First-principles data

Within transition-state theory on HSE06-D3(BJ)//r²SCAN+rVV10, the reaction O-Sn(NMe2)3* + H2S → O-Sn(NMe2)2(SH)* + HNMe2 (co-reactant's ligand exchange; following O-H* + Sn(NMe2)4 → O-Sn(NMe2)3* + HNMe2; the grafted Sn is bonded to one O of the surface) on α-cristobalite SiO2(101) with 4.9 single silanols per nm² (1.63 nm² cell) (remark: r2SCAN+rVV10 missed its lab check on barriers) is found to have a log₁₀ of the barrier-crossing rate constant (s⁻¹) from an intermediate at 300 °C of 11.2 and a log₁₀ of the barrier-crossing rate constant (s⁻¹) from an intermediate at 400 °C of 11.4. Within transition-state theory on HSE06-D3(BJ)//r²SCAN+rVV10, the reaction O-H* + AlMe2(OiPr) → O-AlMe(OiPr)* + CH4 (first ligand exchange) on chlorinated α-Al2O3 (0001) surface with 5.1 terminal Cl and 5.1 bridging OH groups per square nanometre (1.37 nm² cell) (remark: r2SCAN+rVV10 missed its lab check on barriers) is found to have a log10 of the rate constant in s⁻¹ from the adsorbed state at 100 °C of -3.3, a log10 of the rate constant in s⁻¹ from the adsorbed state at 200 °C of -0.2, a log10 of the rate constant in s⁻¹ from the adsorbed state at 300 °C of 1.9 and a log10 of the rate constant in s⁻¹ from the adsorbed state at 400 °C of 3.3. The etch step (*N)SiF3 + HF(g) + NH3(g) → *NH + NH3(g) + SiF4(g) (HF breaking the last Si-N back bond, with NH3 as the proton's relay; once the site has reacted with 2 HF) on β-Si3N4(0001) (OH: 6.0 nm⁻², NH: 6.0 nm⁻²) (1.50 nm² cell) was studied in transition-state theory on HSE06-D3(BJ)//r²SCAN+rVV10 with a ωB97M-V cluster correction (remark: r2SCAN+rVV10 missed its lab check on barriers; a higher saddle may lie on the way; a proton is already shared or passed in the adsorbed state; the adsorbed state has already changed a bond; the surface is metastable, as it has a lower form), where its log10 of the rate constant in s⁻¹ for reaction from the adsorbed state at 250 °C equals 0.8. The reaction GeH3* → GeH* + H2(g) (elimination from an adsorbed fragment; the group's H leaves with one of its own H atoms) at two bonded surface atoms (Ge-GeH3 and Ge-H) on otherwise H-covered Ge(110) (1.36 nm² cell) was studied in transition-state theory on HSE06-D3(BJ)//r²SCAN+rVV10 (remark: not checked against measurements; a higher saddle may lie on the way; a lower path may exist; the surface rearranged as it relaxed), where its log10 of the rate coefficient for crossing the barrier, in s⁻¹, at 300 °C equals -1.5, its log10 of the rate coefficient for crossing the barrier, in s⁻¹, at 400 °C equals 0.7 and its log10 of the rate coefficient for crossing the barrier, in s⁻¹, at 500 °C equals 2.4. The etch step (*Si)(*SiH)2SiF + HF(g) + H2O(g) → (*Si)(*SiH)SiF2 + *SiH2 + H2O(g) (HF breaking the Si-Si chain bond, with H2O as the proton's relay) on H-terminated Si(110) (one H per surface Si atom) (1.25 nm² cell) was studied in transition-state theory on HSE06-D3(BJ)//r²SCAN+rVV10 (remark: r2SCAN+rVV10 missed its lab check on barriers; a lower path may exist), where its log10 of the rate constant in s⁻¹ for reaction from the adsorbed state at 25 °C equals -22.0, its log10 of the rate constant in s⁻¹ for reaction from the adsorbed state at 250 °C equals -7.8 and its log10 of the rate constant in s⁻¹ for reaction from the adsorbed state at 600 °C equals -0.3. The etch step (*GeH)(*Si)2Si(OH) + HF(g) + HF(g) → (*GeH)(*Si)SiF(OH) + *SiH + HF(g) (HF breaking the Si-Si back bond, with a second HF as the proton's relay) on Si0.5Ge0.5(100) with Si–OH and Ge–H on every dimer, alternating between the two sides of the row (at the Si that starts bonded to O at 1.66, Si at 2.35, Si at 2.36 and Ge at 2.47 Å, whose 2.35 Å bond breaks, 1.22 nm² cell) was studied in transition-state theory on rev-vdW-DF2//r²SCAN+rVV10 (remark: r2SCAN+rVV10 missed its lab check on barriers; one random arrangement of the alloy), where its log10 of the rate constant in s⁻¹ for reaction from the adsorbed state at 25 °C equals -8.2, its log10 of the rate constant in s⁻¹ for reaction from the adsorbed state at 250 °C equals 0.6 and its log10 of the rate constant in s⁻¹ for reaction from the adsorbed state at 600 °C equals 5.4. The reaction WF4* → WF3* + F* (further dissociation; following WF6 → WF5* + F* and then WF5* → WF4* + F*; the grafted W is bonded to four W of the surface) on W(110) clean surface (1.13 nm² cell) was studied in transition-state theory on rev-vdW-DF2//r²SCAN+rVV10 (remark: not checked against measurements), where its log10 of the rate coefficient for crossing the barrier, in s⁻¹, at 100 °C equals 3.9, its log10 of the rate coefficient for crossing the barrier, in s⁻¹, at 200 °C equals 5.8, its log10 of the rate coefficient for crossing the barrier, in s⁻¹, at 300 °C equals 7.1 and its log10 of the rate coefficient for crossing the barrier, in s⁻¹, at 400 °C equals 7.9.